Simulation summary

Crystal  Space group  Case  Functional  Remark  Result
180° DW on (21-30) in wurtzite-type ZnO  -  at -4% biaxial strain transverse to the polar axis, IDB* domain wall, kink-to-kink distance 2½ cells, step carried by the kinks already present  DFT-r2SCAN  not checked against measurements  wall energy 242.6 mJ/m²; barrier for the whole wall to move one step 146.3 mJ/m²; change in polarization across the wall 205.4 μC/cm²
am-SiO2 with a surface OH concentration of 4.1 per nm²  -  C atom (in a molecule with no bond to the surface; bonded to 2 H, O and C; one of 4 alike) of intact adsorbed Si(OEt)4, adsorption density 0.69 nm⁻²  r2SCAN on r2SCAN+rVV10 geometries  one small patch, and a learned potential made the glass; the surface is metastable, as it has a lower form  Bader charge of C (ground state) 0.45 e; Bader charge of C (with the core hole, counting its charge) -0.55 e; adsorbate's gain of Bader electrons with the core hole (which overstates the charge transfer) 0.04; range of the initial-state C 1s shifts over the like atoms (highest less lowest) 0.51 eV
bare Mo(110)  -  reaction BuCN → C5H8N* + H* (by C-H scission; BuCN = pentanenitrile), 1.12 nm² cell  r2SCAN+rVV10  -  Bader charge of the reacting Mo atom at the transition state 0.27 e; Bader charge of the reacting C atom at the transition state -0.21 e; Bader charge of the reacting H atom at the transition state -0.23 e
a-In–Ga–Zn–O with cation ratio In:Ga:Zn = 1:3:2  -  O atom (neighbours Ga at 1.89 Å (which has 4 O), Ga at 1.94 Å (4 O), In at 2.18 Å (5 O), Zn at 2.28 Å (4 O); 2.11 Å from the defect) at an O vacancy (charge +1; the missing O was bonded to 1 In, 1 Ga and 1 Zn; nearest metals Zn at 1.7 Å, Ga at 1.9 Å, In at 2.6 Å, Ga at 3.0 Å and Ga at 3.0 Å)  HSE06 on r2SCAN geometries  not checked against measurements; a learned potential made the glass; this form is never the stable one in HSE06  isotropic ¹⁷O hyperfine coupling -75.6 MHz; principal ¹⁷O hyperfine value (smallest in size) -67.8 MHz; principal ¹⁷O hyperfine value (middle in size) -68.1 MHz; principal ¹⁷O hyperfine value (largest in size) -90.9 MHz
amorphous In-Ga-Zn oxide (In:Ga:Zn = 5:1:3)  -  Zn atom (bonded to 4 O; 2.52 Å from the defect) at interstitial H (charge -1; as a hydroxyl; nearest metals Zn at 2.5 Å, Zn at 2.6 Å, Zn at 2.6 Å, In at 2.9 Å and In at 2.9 Å)  HSE06 on r2SCAN geometries  such values missed their lab check; a learned potential made the glass; metals trap two of the electrons, and in HSE06 such forms are almost never as stable as charge +1; includes a lasting rearrangement of the glass  quadrupole coupling C_Q of ⁶⁷Zn 21.2 MHz
Al on Ta's site in amorphous Ta39Al14N47  -  mean over sites  PBEsol on r2SCAN geometries  not checked against measurements; a learned potential made the glass; some hops don't start from their lowest state; sites were chosen for an easy hop of the host's atom  binding energy to a neighbouring Ta vacancy (positive if they attract) 0.06 eV; barrier to hop into a neighbouring Ta vacancy 0.32 eV; activation energy of the vacancy hop relative to Ta's own (barrier difference less binding) -1.26 eV
gaseous Hhfac  -  name: hexafluoroacetylacetone (enol)  ωB97M-V//ωB97X-D3(BJ)  -  change in the cation's energy on relaxing from the neutral's geometry -0.35 eV; change in the anion's energy on relaxing from the neutral's geometry -0.49 eV
pristine W(110)  -  reaction PhPO3H2 → C6H6O3P* + H* (by C-H scission; PhPO3H2 = phenylphosphonic acid), in-plane cell area 1.13 nm²  rev-vdW-DF2//r2SCAN+rVV10  not checked against measurements  reaction energy (from the separated reactants to the adsorbed products) -3.93 eV
dipolar dissociation (DD) channel e⁻ + Ga(NH2)2 → [NH2]⁻ + [Ga(NH2)]⁺ + e⁻ (gas phase)  -  -  CCSD(T)//ωB97X-D3(BJ)  not checked against measurements  thermochemical threshold energy at 0 K 9.50 eV
perovskite phase of LaScO3  -  (111)-oriented film under 0% biaxial strain, Pnma phase  r2SCAN+rVV10  not checked against measurements; functionals give different space groups  mean bond length of La 2.522 Å; shortest bond of La 2.387 Å; effective coordination number of La 6.6; largest displacement of La from its ideal site 0.24 Å; mean bond length of Sc 2.101 Å; shortest bond of Sc 2.096 Å
aqueous half-reaction [Ru(OH)4(H2O)2] + H⁺ + e⁻ ⇌ [Ru(OH)3(H2O)3]  -  -  ωB97M-V/SMD//B3LYP-D4 with 12 explicit outer waters  the method's mean absolute error on like measurements is 0.19 V  standard reduction potential vs SHE 0.81 V
GaN  -  potassium replacing gallium, μ_tot(q = -1) = 1 μB, μ_tot(q = -2) = 0 μB  DD-r2SCAN  such values missed their lab check  emission width at 0 K (electron capture at charge -1) 0.42 eV; emission width at 0 K (hole capture at charge -2) 0.38 eV
Cu2O(100) with 5.6 bridging OH per 100 Å² (model for the native oxide on copper)  -  MoO2Br2 adsorbed, in-plane cell area 1.43 nm²  transition-state theory on r2SCAN+rVV10  not checked against measurements; an electron probably moves on adsorption  Arrhenius activation energy of molecular desorption (250 °C) 1.39 eV; log10 of the prefactor of molecular desorption in s⁻¹ (250 °C) 17.7; log10 of the rate constant of molecular desorption in s⁻¹ (150 °C) 1.1; log10 of the rate constant of molecular desorption in s⁻¹ (250 °C) 4.3; log10 of the rate constant of molecular desorption in s⁻¹ (350 °C) 6.4; log10 of the rate constant of molecular desorption in s⁻¹ (450 °C) 8.0
Si-terminated tetragonal MoSi2(112) with In substituted for one first-layer Si atom  -  -  rev-vdW-DF2  -  height of In above the clean surface's top atoms 0.58 Å; displacement of In from the lattice site 0.63 Å; distance from In to the nearest Mo 2.79 Å; distance from In to the nearest Si 2.85 Å; Bader charge of In 0.32 e; largest displacement of a host atom 0.26 Å
the C54 TiSi2(001) / one sheet of h-BN / C54 TiSi2(001) junction  -  listed from the bottom up, matched at 1:4:1 surface cells, strained by up to 2.8%, each crystal's close-packed rows turned from the last one's by 29° then 29°, with a the shortest axis and c the longest, taking the sheet's zigzag rows  r2SCAN+rVV10  an idealized interface  net Bader charge per area of the lower TiSi2 0.6 e/nm²; net Bader charge per area of the h-BN -1.2 e/nm²; net Bader charge per area of the upper TiSi2 0.6 e/nm²
cubic Al3Sc  Pm-3m  randomly located nitrogen interstitial defects (N_i), mean over directions with stationary atoms, 5.8 defects for every 100 sites of the host lattice  PBEsol + Kubo-Greenwood  not checked against measurements  residual resistivity 73.4 μΩ cm; residual resistivity per defect concentration 13 μΩ cm per % of sites